We ran rev-vdW-DF2 on the (100) Al5P4Sb surface in I-4, no. 82 (film thickness 8.8 Å) (remark: doubtful: it includes the strain energy of another functional's geometry) and found that its surface energy γ is 1.60 J/m^2.
We ran PET-OMAD-S (machine-learned potential) on the (100) Br2Cl2Cs2Pb surface in I4/mmm, no. 139 (film thickness 11.2 Å) and found that its surface energy γ is 0.10 J/m^2.
When the (110) CoIn2Sc3 surface in P4/mmm, no. 123 (film thickness 9.0 Å) is calculated with HSE06 (remark: doubtful: it includes the strain energy of another functional's geometry), the surface energy γ is 1.34 J/m^2.
When the (11-20) CuGa2LaPt4 surface in R-3m, no. 166 (film thickness 8.5 Å) is calculated with PBEsol, the surface energy γ is 1.45 J/m^2.
We ran HSE06 on the (110) L21 Cu2GaSc surface (film thickness 8.6 Å) (remark: doubtful: it includes the strain energy of another functional's geometry) and found that its surface energy γ is 1.52 J/m^2.
When the (110) surface of HfZr4N in P-1 (3.7 Å film) is calculated with PBEsol, the surface energy γ is 1.99 J/m^2.
We ran PBEsol on the (10-10) Al2As3Ga surface in P6_3mc, no. 186 (film thickness 3.5 Å) and found that its surface energy γ is 0.58 J/m^2.
We ran r2SCAN on the (110) orthorhombic CMo2 surface (film thickness 7.4 Å) and found that its surface energy γ is 3.00 J/m^2.
When the (10-10) surface of WCo in R-3m (5.4 Å film) is calculated with HSE06 (remark: doubtful: it includes the strain energy of another functional's geometry), the surface energy γ is 2.91 J/m^2.
When the (101) Al4CoGe2Y2 surface in I4/mmm, no. 139 (film thickness 8.0 Å) is calculated with LDA (remark: doubtful: it includes the strain energy of another functional's geometry), the surface energy γ is 1.70 J/m^2.
We ran HSE06 on the (001) In5Ir2 surface in C2/c, no. 15 (film thickness 7.6 Å) (remark: doubtful: it includes the strain energy of another functional's geometry) and found that its surface energy γ is 0.95 J/m^2.
When the (110) CrMo3Nb4 surface in P4/mmm, no. 123 (film thickness 4.5 Å) is calculated with PBEsol+SOC, the surface energy γ is 2.79 J/m^2.